tetragonal La2Rh4Ge3Si (P-4m2), neutral germanium antisite on the silicon site, 40-atom supercell by vdW-DF3-opt2 -> density of states within about 0.4 eV of the Fermi level 0.617 states/eV per atom
hexagonal TaNbW2S8 (P-6m2), sulfur-site chlorine (site 2 of 4), site fraction 1/24 by r²SCAN+D3(BJ) -> density of states within about 0.4 eV of the Fermi level 0.415 states/eV per atom
Nb3Mo3CN5 (P3m1), Si substituting for C, 1 in 4 by r2SCAN meta-GGA -> density of states within about 0.4 eV of the Fermi level 0.432 states/eV per atom
LaMn12 (I4/mmm), Mo substituting for Mn (14-fold site), 4.17% Mo by r²SCAN+rVV10 (remark: doubtful: the run may have ended in a false, metastable or unconverged electronic or spin state) -> density of states within about 0.4 eV of the Fermi level 0.999 states/eV per atom, spin polarisation near the Fermi level -53.46 %, net spin moment of the cell 79.75 μB, largest spin moment on one atom 3.881 μB
triclinic Hf4NbW3C6 (P1) by DFT (PBEsol) -> density of states within about 0.4 eV of the Fermi level 0.367 states/eV per atom, energy of mixing from Hf2W2C3 and Hf2Nb2C3 in the C2/m structure -1.163 meV/atom
tetragonal Sr2Cu4Ga3Sn (P-4m2), neutral vacant gallium site (4-fold site), 30-atom supercell by vdW-DF2 -> density of states within about 0.4 eV of the Fermi level 0.471 states/eV per atom
orthorhombic ScHfZr6 (Amm2), neutral hafnium antisite on the scandium site, 32-atom supercell by r2SCAN meta-GGA -> density of states within about 0.4 eV of the Fermi level 0.870 states/eV per atom
HfTi2C3 (I4/mmm), neutral Hf vacancy, 30-atom cell by r2SCAN meta-GGA -> density of states within about 0.4 eV of the Fermi level 0.238 states/eV per atom
hexagonal MnCoGe (P63/mmc), manganese-site vanadium, 25% V doping by WC (remark: doubtful) -> density of states within about 0.4 eV of the Fermi level 0.867 states/eV per atom, spin polarisation near the Fermi level -14.61 %, net spin moment of the cell 7.815 μB, largest spin moment on one atom 2.585 μB
monoclinic Y6Te3Se2 (C2/m), selenium-site sulfur, site fraction 1/6 by optPBE-vdW -> density of states within about 0.4 eV of the Fermi level 0.637 states/eV per atom
cubic Ir2Si (Fm-3m) by DFT-LDA -> density of states within about 0.4 eV of the Fermi level 0.784 states/eV per atom
tetragonal Y2Pd9Te (P4/mmm), yttrium-site scandium, site fraction 1/4 by HSE06 hybrid DFT -> density of states within about 0.4 eV of the Fermi level 0.296 states/eV per atom
cubic Fe3Ge (Pm-3m), iron-site copper, site fraction 1/24 by r²SCAN+rVV10 -> density of states within about 0.4 eV of the Fermi level 0.468 states/eV per atom, spin polarisation near the Fermi level -11.92 %, net spin moment of the cell 60.09 μB, largest spin moment on one atom 2.761 μB
orthorhombic CsTlTcFCl5 (Imm2) by optB88-vdW (remark: doubtful: the average over energy may be far from the value at the Fermi level itself, and can even change the other way) -> density of states within about 0.4 eV of the Fermi level 0.893 states/eV per atom
trigonal Zr3MoAl2N2 (P3m1), zirconium-site bismuth (site 1 of 3), site fraction 1/12 by DFT-LDA -> density of states within about 0.4 eV of the Fermi level 0.429 states/eV per atom
trigonal Hf2ZrS4Te2 (P3m1), neutral vacant zirconium site, 36-atom supercell by HISS -> density of states within about 0.4 eV of the Fermi level 0.092 states/eV per atom
monoclinic Y2GaSnGe (P21/m) by DFT (PBEsol) -> density of states within about 0.4 eV of the Fermi level 0.535 states/eV per atom
trigonal ZrTa5Al2C4 (P-3m1), tantalum-site hafnium (site 3 of 3), site fraction 1/20 by HSE06 hybrid DFT -> density of states within about 0.4 eV of the Fermi level 0.230 states/eV per atom
CuZn15 (P-6m2), neutral O interstitial, 48-atom cell by r2SCAN meta-GGA -> density of states within about 0.4 eV of the Fermi level 0.181 states/eV per atom
orthorhombic V12MnAl3 (Pmmm), neutral vacant vanadium site (site 2 of 5), 32-atom supercell by r2SCAN meta-GGA -> density of states within about 0.4 eV of the Fermi level 1.026 states/eV per atom
tetragonal Nb2MnPd9 (P4/mmm) by DFT (PBEsol) -> density of states within about 0.4 eV of the Fermi level 0.632 states/eV per atom, spin polarisation near the Fermi level 3.97 %, largest spin moment on one atom 4.170 μB
layered perovskite Sr2RuO4 (I4/mmm), ruthenium-site calcium, site fraction 1/5 by r2SCAN meta-GGA (remark: doubtful: the average over energy may be far from the value at the Fermi level itself, and can even change the other way) -> density of states within about 0.4 eV of the Fermi level 0.443 states/eV per atom
tetragonal YFeC (P42/mmc), yttrium-site lanthanum, site fraction 1/8 by TM -> density of states within about 0.4 eV of the Fermi level 0.784 states/eV per atom, spin polarisation near the Fermi level -30.13 %, net spin moment of the cell 8.51 μB, largest spin moment on one atom 1.298 μB
Co7Si (Fm-3m) by HSE06 hybrid DFT -> density of states within about 0.4 eV of the Fermi level 0.252 states/eV per atom, spin polarisation near the Fermi level 7.95 %, largest spin moment on one atom 1.731 μB
triclinic GaAl6P3As4 (P-1), neutral phosphorus antisite on the arsenic site (next to 5 Al and 1 Ga), 28-atom supercell by r²SCAN+SOC -> density of states within about 0.4 eV of the Fermi level 0.325 states/eV per atom
hexagonal YNi3Cu2 (P6/mmm), copper-site cobalt, site fraction 1/12 by r2SCAN meta-GGA -> density of states within about 0.4 eV of the Fermi level 0.759 states/eV per atom, spin polarisation near the Fermi level -24.35 %, largest spin moment on one atom 1.653 μB
La4InGa2 (R-3m), Mg substituting for In, 1 in 4 by DFT-LDA -> density of states within about 0.4 eV of the Fermi level 0.949 states/eV per atom
orthorhombic Fe3Ni5 (Cmmm), nickel-site zinc (site 2 of 3), site fraction 1/20 by EV93 -> density of states within about 0.4 eV of the Fermi level 0.781 states/eV per atom, spin polarisation near the Fermi level -58.97 %, net spin moment of the cell 44.51 μB, largest spin moment on one atom 2.792 μB
VPd2NiGe2 (P21/m) by DFT (PBEsol) -> density of states within about 0.4 eV of the Fermi level 0.614 states/eV per atom
CaIn5O8 (F-43m), Sn substituting for In (4-fold site), 1 in 20 by DFT-LDA -> density of states within about 0.4 eV of the Fermi level 0.078 states/eV per atom
δ1-MoN, molybdenum-site scandium, 25% Sc doping by r²SCAN+SOC -> density of states within about 0.4 eV of the Fermi level 0.269 states/eV per atom
CdGaBiTe (Cm) by r2SCAN meta-GGA -> density of states within about 0.4 eV of the Fermi level 0.057 states/eV per atom, shear modulus (Hill average) 19.08 GPa, Young's modulus (Hill average) 49.54 GPa, Poisson's ratio (Hill average) 0.298, longitudinal speed of sound in a polycrystal 3.217 km/s, transverse speed of sound in a polycrystal 1.725 km/s